{"formula": "LaYSn2", "sg": "P4/mmm", "xc": "r²SCAN", "remark": "doubtful", "average v_F [10⁵ m/s]": 3.076}
{"formula": "Sr2NiCu", "sg": "R3m", "case": "on the lattice of Sr2AuCu", "xc": "HSE", "remark": "doubtful", "average v_F [10⁵ m/s]": 4.463}
{"formula": "HfNbC2", "sg": "R-3m", "case": "+3% biaxial strain in the (11-20) plane, other dimensions held", "xc": "MGGAC", "average v_F [10⁵ m/s]": 6.387}
{"formula": "NiAu3", "sg": "I4/mmm", "xc": "OFR2", "remark": "doubtful", "average v_F [10⁵ m/s]": 5.384}
{"formula": "Mn2AlGe", "sg": "I4mm", "xc": "r2SCAN+rVV10", "average v_F [10⁵ m/s]": 2.119}
{"formula": "Nb3Pd", "sg": "P4/mmm", "xc": "BEEF-vdW", "average v_F [10⁵ m/s]": 3.666, "ħω_p (directional average) [eV]": 5.486, "free-carrier plasma energy in the ab plane [eV]": 5.486, "intraband plasma energy for polarisation parallel to the c axis [eV]": 5.486, "ρ × λ (directional average) [10⁻¹⁶ Ω m²]": 7.979, "bulk resistivity × MFP, basal plane [10⁻¹⁶ Ω m²]": 8.036}
{"formula": "Ag3In", "sg": "P-6m2", "xc": "r²SCAN", "remark": "doubtful", "average v_F [10⁵ m/s]": 11.64}
{"formula": "WMoAl2", "sg": "Pmmm", "xc": "HSE", "remark": "doubtful", "average v_F [10⁵ m/s]": 9.424}